First-principles data

Task: estimate the r2SCAN+rVV10 result for the reaction N-TaCl4* + NH2 → N-TaCl3(NH2)* + Cl (ligand's substitution by a radical; following N-H* + TaCl5 → N-TaCl4* + HCl; the grafted Ta is bonded to one N of the surface) on θ-TaN(0001), with a full layer of NH in the places of the next N (0.89 nm² cell).
Answer: QTAIM (Bader) charge of the reacting Ta atom at the transition state 2.60 e, QTAIM (Bader) charge of the reacting Cl atom at the transition state -0.72 e and QTAIM (Bader) charge of the reacting N atom at the transition state -1.20 e